Calculated properties

ordered Sc0.125Al0.875N (Cm), aluminum-site platinum, chemically ordered alloy, 2a site, 4 N neighbors, mean bond length 1.91 Å / DFT-r2SCAN / Q_Bader(Pt), q = +3: 1.22 e / Q_Bader(Pt), q = +2: 1.06 e / Q_Bader(Pt), q = 0: 0.62 e / Q_Bader(Pt), q = -2: -0.12 e / Q_Bader(Pt), q = -3: -0.54 e